Simulation summary

Ga2Te3 (Cc, No. 9) / r²SCAN / calculated Kane parameter E_p for the transition across the lowest direct bandgap 2.78 eV
Tl2CaO2 (R-3m) / r²SCAN / ε_elec from r2SCAN 6.15
Cs2SrGeO4 (P21/m, No. 11) / r²SCAN / atomic volume 20.9 A^3/atom
BaSeS3 (R3m) / r²SCAN / magnetic moment 0.00 μ_B/atom
LaIrAsO (P4/nmm, No. 129) / PBEsol with the coupling to phonons / electronic specific heat coefficient γ 4.19 mJ/(mol K²)
YOBr3 (P21, No. 4) / r2SCAN+rVV10 with independent particles and HSE06's gap / independent-particle electronic dielectric constant 4.70 / ν_d 9.0 / polarization anisotropy of the absorption onset 0.38 eV / theoretical maximum solar cell efficiency for a film 500 nm thick 3.4 % / absorption coefficient at 589 nm 0.00 per μm
tetradymite-type Sb2Te2Se, temperature: 600, doping: 20 / a constant relaxation time in r2SCAN with spin-orbit coupling / S (n-type, 10²⁰ cm⁻³, 600 K, constant τ) -143 μV/K / p-type Seebeck coefficient S (CRTA, p = 10²⁰ cm⁻³, T = 600 K) 192 μV/K
low-temperature Ru2Ge3 / HSE06 / calculated minimum direct band gap 0.87 eV; vs lab value: band gap = 0.52 eV (low-temperature, thermal gap)
Mg3In (Cmmm) / r²SCAN / atomic volume 22.7 A^3/atom
CsLiHf2S5 (C2/m) / r2SCAN+rVV10 / D_calc 4.93 g/cc / energy above the convex hull of competing phases 7 meV/atom / energy of cohesion 5.25 eV/atom
MgHfF6 (R-3) / r²SCAN / enthalpy of formation -4.00 eV/atom
ordered TlI1.5Br0.5 (I4mm, No. 107) / G0W0@r2SCAN (with r2SCAN's spin-orbit coupling added) / calculated minimum direct band gap (G0W0+SOC) 2.89 eV / calculated direct QP gap minus fundamental QP gap (G_0W_0, SOC included) 0.26 eV